Computed values

| compound | symmetry | system | theory | volume [Å³/atom] |
|---|---|---|---|---|
| Sr2RuS4 | I4/mmm | - | r2SCAN | 22.8 |
| LaPtAs | I41md | - | r²SCAN+rVV10 | 22.5 |
| AlPS2Se2 | P1 | - | MS-PBEl | 26.4 |
| CdGe2ZnO4 | Imm2 | - | rev-vdW-DF2 | 14.3 |
| C12H12O4 | C2/m | at 4.5 GPa | HSE06+D3 | 7.3 |
| HgB4O7 | Cmcm | - | SevenNet-0 (machine-learned potential) | 8.6 |
| Bi3AsS3 | P21/m | - | PET-MAD-S 1.6 (machine-learned potential) | 27.8 |
| Bi2SO5 | P1 | - | HSE06 | 14.7 |